- Na2MnSb2S6 (space group C2/m): DFT (r2SCAN) N(EF) with SOC 0.32 per eV per atom
- C26H32Cl4N4O2Pt (space group P-1): DFT (r2SCAN) band gap Eg neglecting spin-orbit coupling (r2SCAN) 1.84 eV
- Li₂CuSiO₄ (space group I-42m): DFT (r2SCAN) minimum silicon–oxygen bond distance d_min 1.63 Å, minimum lithium–oxygen bond distance d_min 1.94 Å, minimum copper–oxygen bond distance d_min 1.97 Å
- NiAuSn₂ (space group Pmmn): DFT (r2SCAN) Ni 3d PDOS at EF (states/eV/Ni atom) 0.43, Au 5d PDOS at EF (states/eV/Au atom) 0.095, Sn 5s PDOS at EF (states/eV/Sn atom) 0.078, Sn 5p PDOS at EF (states/eV/Sn atom) 0.42